Calculated properties

strontium lanthanum oxide SrLa<sub>2</sub>O<sub>4</sub> (Fd-3m) | HSE06 hybrid DFT | net magnetic moment μ: 0.00 μ_B/atom
SOF2 (Pmn21) | r2SCAN+rVV10 | net magnetic moment μ: 0.00 μ_B/atom
C49 HfSi2 (Cmcm) | r2SCAN+D4 | net magnetic moment μ: 0.00 μ_B/atom
CaIn<sub>2</sub>As<sub>2</sub>Se<sub>2</sub>S<sub>2</sub> (R-3m) | r2SCAN+rVV10 | net magnetic moment μ: 0.00 μ_B/atom
potassium manganese oxide KMn<sub>7</sub>O<sub>12</sub> (Im-3) | r2SCAN meta-GGA | net magnetic moment μ: 1.30 μ_B/atom
neodymium rhodium telluride NdRhTe (F-43m) | r2SCAN+rVV10 (remark: 4f moments left out) | net magnetic moment μ: 0.00 μ_B/atom
nickel zinc germanide Ni<sub>3</sub>ZnGe<sub>2</sub> (P6/mmm) | DFT (PBEsol) | net magnetic moment μ: 0.00 μ_B/atom
MnNbBO5 (P-1) | r2SCAN+U | net magnetic moment μ: 0.00 μ_B/atom
Be<sub>3</sub>Al<sub>2</sub>SiS<sub>8</sub> (P-4) | r2SCAN meta-GGA | net magnetic moment μ: 0.00 μ_B/atom
MnSnGeO<sub>6</sub> (P312) | r2SCAN+U | net magnetic moment μ: 0.00 μ_B/atom
ZnGa<sub>2</sub>Ge<sub>2</sub>O<sub>8</sub> (Cmce) | r2SCAN meta-GGA | net magnetic moment μ: 0.00 μ_B/atom
BiSbTe<sub>2</sub>Se (R3m) | r2SCAN meta-GGA | net magnetic moment μ: 0.00 μ_B/atom
yttrium scandium selenide YSc<sub>6</sub>Se<sub>8</sub> (Fm-3m) | DFT (PBEsol) | net magnetic moment μ: 0.00 μ_B/atom
scandium magnesium beryllium boride ScMgBe<sub>2</sub>B<sub>8</sub> (Amm2) | r2SCAN meta-GGA | net magnetic moment μ: 0.00 μ_B/atom
AcMgAl<sub>3</sub> intermetallic (I-4m2) | r2SCAN meta-GGA | net magnetic moment μ: 0.00 μ_B/atom
lithium lanthanum copper oxide LiLaCu<sub>2</sub>O<sub>4</sub> (I4/mmm) | r2SCAN+U | net magnetic moment μ: 0.00 μ_B/atom
TiNb<sub>4</sub>MoSn<sub>2</sub> intermetallic (Pm) | r2SCAN meta-GGA | net magnetic moment μ: 0.00 μ_B/atom
lithium nickel tin oxide Li<sub>2</sub>NiSnO<sub>4</sub> (P2/m) | r2SCAN meta-GGA | net magnetic moment μ: 0.00 μ_B/atom
Hf2MoTe2 (I4/mmm) | optB86b-vdW | net magnetic moment μ: 0.00 μ_B/atom
sodium aluminum telluride NaAlTe<sub>2</sub> (I-42d) | r2SCAN+rVV10 | net magnetic moment μ: 0.00 μ_B/atom
Ba2AuBi (Fm-3m) | r2SCAN+rVV10 | net magnetic moment μ: 0.00 μ_B/atom
technetium germanide TcGe (P2<sub>1</sub>3) | r2SCAN meta-GGA | net magnetic moment μ: 0.00 μ_B/atom
Mg<sub>2</sub>Ti<sub>3</sub>Rh<sub>2</sub>AuIn<sub>3</sub> (I-4m2) | r2SCAN meta-GGA | net magnetic moment μ: 0.00 μ_B/atom
HgGa<sub>2</sub>SiAs<sub>4</sub> (I-4) | r2SCAN meta-GGA | net magnetic moment μ: 0.00 μ_B/atom
zirconium titanium nitride Zr<sub>5</sub>TiN<sub>6</sub> (P-3m1) | r2SCAN meta-GGA | net magnetic moment μ: 0.00 μ_B/atom
Cs2PbCl2F2 (I4/mmm) | r2SCAN+rVV10 | net magnetic moment μ: 0.00 μ_B/atom
Be<sub>2</sub>GeSiN<sub>4</sub> (I-4) | r2SCAN meta-GGA | net magnetic moment μ: 0.00 μ_B/atom
ordered AlAs<sub>0.2</sub>P<sub>0.8</sub> (Cmc2<sub>1</sub>) | r2SCAN+rVV10 | net magnetic moment μ: 0.00 μ_B/atom
Cs<sub>9</sub>Pt<sub>3</sub>In<sub>5</sub> intermetallic (P-6m2) | r2SCAN meta-GGA | net magnetic moment μ: 0.00 μ_B/atom
Co3Ni2Pt3Cu (C2) | r2SCAN meta-GGA | net magnetic moment μ: 0.95 μ_B/atom
GeSe<sub>3</sub> (Pbcm) | HSE06+D3 | net magnetic moment μ: 0.00 μ_B/atom
CdBeS2 (I-42d) | r2SCAN+rVV10 | net magnetic moment μ: 0.00 μ_B/atom